Computed values

Calculations on the (11-20) surface of Ca2Y2CAs2 (space group P-6m2) (4.2 Å thick film) with DFT-PBEsol yield an IP of 2.98 eV.

Calculations on the (110) surface of Au (13.3 Å thick film) with EAM (force field) yield a surface formation energy of 0.98 J m-2. In the lab, Au (Fm-3m) shows a mean surface energy of 1.35 J/m² (solid-vapor).

With DFT (LDA), we obtain for W2V2S5Te3 (space group Cm) a density of states N(E) averaged over approximately EF ± 0.4 eV of 0.469 states/eV per atom.

With DFT-PBEsol, we obtain for ordered InAs0.375P0.125Sb0.5 (space group P3m1) a ΔHf of -0.10 eV per atom.

Calculations on a neutral Se vacancy in Zn2SeS (space group P-4m2) (32-atom cell, from the pure elements) with DFT-r2SCAN yield a defect formation energy of 3.82 eV.

With PET-OMat-S (machine-learned potential), we obtain for In2Te3 (space group R-3m) (remark: doubtful: it includes the strain energy of another functional's geometry) a ΔHf of -0.23 eV per atom. Experimentally, In2Te3 (F-43m) has a formation enthalpy of -45.8 kcal/mol (298 K).

With DFT-PBE, we obtain for Vac_O[0] (2-fold site) in BaPbNb2O6 (space group P4/mmm) (40-atom simulation cell, with respect to the elemental phases) (remark: doubtful: it includes the strain energy of another functional's geometry) a defect formation energy of 4.27 eV.

With DFT-PBEsol, we obtain for Vac_Sn[0] (site 1 of 2) in ordered Sn0.5Ge0.25Si0.25O2 (space group Cmm2) (simulation box of 24 atoms) a mean outward relaxation of the nearest neighbours around the defect of 0.074 Å and a maximum atomic displacement in the host lattice of 0.140 Å.

Calculations on ordered Ge0.0625Si0.9375 (space group P3m1) with revPBE yield a computed width of the largest electronic gap close to EF of 0.424 eV and a computed gap between the highest occupied and lowest unoccupied levels of 0.424 eV.

Calculations on the (0001) surface of hcp Co (5.9 Å thick film) with DFT-PBE yield a density of states N(E) averaged over approximately EF ± 0.2 eV of 1.139 states/eV per atom, a spin polarisation near the Fermi level of -73.76 % and a largest on-site spin moment of 1.799 μB.

With rev-vdW-DF2, we obtain for a two-dimensional structure of ordered GeS0.5Se0.5 (space group P2_1/m) (3 layers thick) a mean nearest-neighbour distance of 2.486 Å, a vertical distance between the top and bottom atoms of 13.38 Å and a mean interlayer d-spacing of 5.376 Å.

Calculations on Ge4SiC3 (space group P3m1) with DFT-PBE yield a density of states N(E) averaged over approximately EF ± 0.2 eV of 0.172 states/eV per atom.

Calculations on the (11-20) surface of Mg3P2 (space group P-3m1) (12.4 Å thick film) with DFT (LDA) (remark: doubtful: it includes the strain energy of another functional's geometry) yield a surface formation energy of 1.01 J m-2.

With DFT-PBEsol, we obtain for Ti2CoNiSi8 (space group Cmmm) a density of states N(E) averaged over approximately EF ± 0.4 eV of 0.384 states/eV per atom.

Calculations on Co_Fe in BaFe2Al9 (space group P6/mmm) (substituted fraction x = 1/4) with DFT-r2SCAN (remark: doubtful: it includes the strain energy of another functional's geometry) yield a substitution energy E_sub of -1.01 eV.

Calculations on the (110) surface of Li3Sb (space group Fm-3m) (9.2 Å thick film) with DFT-PBEsol yield a mean nearest-neighbour distance of 2.702 Å, a z_max − z_min of the slab's atomic positions of 7.154 Å and a shortest interatomic contact of 2.673 Å.